gas-phase reaction TaH3Cp2 → TaH3Cp + Cp
functional: r²SCAN-D4//PBE0-D3(BJ)
remark: not checked against measurements
heat of reaction, ΔH, at 298 K: 447.8 kJ/mol

abstraction reaction BCl₃ + SiCl₃ → BCl₂ + SiCl₄ in the gas phase
functional: PW6B95-D3(BJ)//ωB97X-D3(BJ)
reaction enthalpy ΔH_r (298 K): 43.9 kJ/mol

gas-phase protolysis NiCp2 + N2H4 → Ni(NH2NH)Cp + CpH
functional: ωB97M-V//ωB97X-D3(BJ)
remark: this method missed its lab check on transition metals' reaction enthalpies
reaction enthalpy ΔH_r (298 K): 104.9 kJ/mol
reaction Gibbs energy Δ_rG at 100 °C and 1 bar: 98.9 kJ/mol
reaction Gibbs energy Δ_rG at 200 °C and 1 bar: 97.3 kJ/mol
reaction Gibbs energy Δ_rG at 300 °C and 1 bar: 95.7 kJ/mol
reaction Gibbs energy Δ_rG at 400 °C and 1 bar: 94.1 kJ/mol

gas-phase reaction Al(N(CH3)2)2(Me-amd) → Al(CH3NC(CH2)NCH3)(N(CH3)2) + HN(CH3)2, Me-amd: N,N'-dimethylacetamidinate
functional: RPBE//PBE0-D3(BJ)
remark: not checked against measurements
heat of reaction, ΔH, at 298 K: 178.1 kJ/mol

gas-phase reaction MoF6 + cyclo[NHSiH2NHSiH2] → Mo(cyclo[NSiH2NHSiH2])F5 + HF, second reactant: a molecular model of a silazane ring of two Si; surface modeled: silicon nitride
functional: PW6B95-D3(BJ)//ωB97X-D3(BJ)
remark: not checked against measurements; a structure keeps a stray imaginary mode
reaction enthalpy ΔH_r (298 K): -7.6 kJ/mol

gas-phase reaction Co(hfac)2 + H2O → Co(OH)(hfac) + Hhfac, hfac: hexafluoroacetylacetonato
functional: ωB97M-V//PBE0-D3(BJ)
remark: not checked against measurements
ΔrH(298 K): 136.2 kJ/mol
reaction Gibbs free energy at 298 K and 1 bar: 116 kJ/mol
reaction Gibbs free energy at 500 K and 1 bar: 100 kJ/mol
reaction Gibbs free energy at 700 K and 1 bar: 85 kJ/mol

gas-phase reaction Zr(tBu)Cl3 → ZrHCl3 + Me2C=CH2
functional: ωB97M(2)//PBE0-D3(BJ)
remark: not checked against measurements
ΔrH(298 K): 122.3 kJ/mol

gas-phase reaction InH2(OMe) → InH3 + HCHO
functional: PBE0-D3(BJ)
remark: not checked against measurements
ΔrH(298 K): 128.3 kJ/mol
molar reaction entropy Δ_rS_m at 298 K and 1 bar: 130 J/(mol K)

protolytic ligand substitution of WF₆(g) with CH₃CH(CH₃)OH(g) that produces W(CH₃CH(CH₃)O)F₅(g) and releases HF(g)
functional: PBE0-D3(BJ)//ωB97X-D3(BJ)
remark: the same calculation in ωB97M-V missed its lab check on transition metals' reaction enthalpies
reaction enthalpy ΔH_r (298 K): -28.5 kJ/mol

the gas-phase reaction LaCp3 + HF → LaCp2F + CpH
functional: r²SCAN-D4//PBE0-D3(BJ)
remark: not checked against measurements
ΔrH(298 K): -17.1 kJ/mol

H + SiHCl₃ → HCl + SiHCl₂ (abstraction, gas phase)
functional: CCSD(T)//ωB97X-D3(BJ)
reaction enthalpy ΔH_r (298 K): 31.2 kJ/mol

gas-phase reaction InMe2Cl + NH3 → InMe2(NH2) + HCl
functional: r²SCAN-D4//PBE0-D3(BJ)
remark: not checked against measurements
ΔrH(298 K): 122.3 kJ/mol

protonolysis reaction In(CH₃)₃(g) + N₂H₄(g) → In(NH₂NH)(CH₃)₂(g) + CH₄(g)
functional: PBE0-D3(BJ)//ωB97X-D3(BJ)
reaction enthalpy ΔH_r (298 K): -43.0 kJ/mol

gas-phase reaction Al(N(CH3)2)(C2H5)2 → Al(C2H5)2 + N(CH3)2
functional: PBE0-D3(BJ)
remark: not checked against measurements
heat of reaction, ΔH, at 298 K: 371.6 kJ/mol
ΔrS at 298 K, 1 bar: 190 J/(mol K)

gas-phase reaction SiMe2Cl2 + NH3 → SiMe2Cl(NH2) + HCl
functional: r²SCAN-D4//PBE0-D3(BJ)
ΔrH(298 K): 38.6 kJ/mol

protonolysis reaction TaI₅(g) + CH₃OH(g) → Ta(CH₃O)I₄(g) + HI(g)
functional: PBE0-D3(BJ)//ωB97X-D3(BJ)
remark: the same calculation in ωB97M-V missed its lab check on transition metals' reaction enthalpies
reaction enthalpy ΔH_r (298 K): -46.2 kJ/mol

metathesis reaction WF₆ + BH₃ → WHF₅ + BH₂F in the gas phase
functional: ωB97M-V//ωB97X-D3(BJ)
remark: not checked against measurements
reaction enthalpy ΔH_r (298 K): 20.1 kJ/mol
reaction Gibbs energy Δ_rG at 100 °C and 1 bar: 1.3 kJ/mol
reaction Gibbs energy Δ_rG at 200 °C and 1 bar: -3.0 kJ/mol
reaction Gibbs energy Δ_rG at 300 °C and 1 bar: -7.2 kJ/mol
reaction Gibbs energy Δ_rG at 400 °C and 1 bar: -11.2 kJ/mol

the gas-phase oxidative addition RhCl(PF3) + HCl → RhHCl2(PF3)
functional: CCSD(T)//ωB97X-D3(BJ)
remark: the same calculation in ωB97M-V missed its lab check on transition metals' reaction enthalpies
reaction enthalpy ΔH_r (298 K): -133.1 kJ/mol

vapor-phase reaction of NiCl₂(TMEDA) with Si₂H₆ to form NiHCl(TMEDA) and SiH₃SiH₂Cl, tmeda: tetramethylethylenediamine
functional: ωB97M-V//ωB97X-D3(BJ)
remark: not checked against measurements; a ground state's spin is unsure
reaction enthalpy ΔH_r (298 K): 82.7 kJ/mol
reaction Gibbs energy Δ_rG at 100 °C and 1 bar: 73.5 kJ/mol
reaction Gibbs energy Δ_rG at 200 °C and 1 bar: 71.0 kJ/mol
reaction Gibbs energy Δ_rG at 300 °C and 1 bar: 68.6 kJ/mol
reaction Gibbs energy Δ_rG at 400 °C and 1 bar: 66.2 kJ/mol

gas-phase reaction ZnH(SiH3) → Zn + SiH4
functional: ωB97M(2)//PBE0-D3(BJ)
remark: not checked against measurements
ΔrH(298 K): -3.2 kJ/mol

gas-phase reaction AlMe2(NEt2) → AlHMe2 + EtN=CHMe
functional: PBE0-D3(BJ)
remark: not checked against measurements
ΔrH(298 K): 171.1 kJ/mol
molar reaction entropy Δ_rS_m at 298 K and 1 bar: 183 J/(mol K)

the gas-phase reaction GaMe2(NEt2) → GaHMe2 + EtN=CHMe
functional: ωB97M-V//PBE0-D3(BJ)
remark: not checked against measurements
ΔrH(298 K): 119.8 kJ/mol
reaction Gibbs free energy at 298 K and 1 bar: 65 kJ/mol
reaction Gibbs free energy at 500 K and 1 bar: 26 kJ/mol
reaction Gibbs free energy at 700 K and 1 bar: -13 kJ/mol

the gas-phase reaction cyclo[C(CH2CH3)CH2CH2CH2CH] → cyclo[C(CH2CH3)CHCH2CHCH] + H2
functional: r²SCAN+rVV10//PBE0-D3(BJ)
remark: not checked against measurements
heat of reaction, ΔH, at 298 K: 101.4 kJ/mol

gas-phase reaction Ru(cyclo[CHCHCHCHN])(EtCp) + Si(OH)4 → Ru(OSi(OH)3)(EtCp) + cyclo[CHCHCHCHNH], second reactant: a molecular model of a silanol, in a model with no Si-H; surface modeled: silica
functional: PW6B95-D3(BJ)//ωB97X-D3(BJ)
remark: not checked against measurements; the new group bends back onto the metal, which a surface may not allow
reaction enthalpy ΔH_r (298 K): 129.0 kJ/mol